Simulation summary

At the MACE-MPA-0 (machine-learned potential) level, a Mn substitutional on Ni (next to 1 Ge, 3 Ni, 6 Ru and 4 Si) in trigonal Ru$_2$Ni$_5$Ge$_2$Si$_2$ [P3m1] (1 out of 15) shows a substitution energy E$_{sub}$ of 0.08 eV.

According to BLYP, Hf substituting for Zr in ZrW2O8 [Pmn21] (1 in 4) (remark: doubtful: it includes the strain energy of another functional's geometry) has a substitution energy E$_{sub}$ of -0.29 eV.

At the r²SCAN level, an Al substitutional on Ga (site 5 of 7) in rhombohedral Ga$_7$P$_3$As$_3$Sb [R3m] (1 out of 21) shows a substitution energy E$_{sub}$ of -0.42 eV.

According to r²SCAN, a Ta substitutional on vanadium in alpha-Cu$_3$V$_2$O$_8$ (1 out of 4) has a substitution energy E$_{sub}$ of -1.01 eV.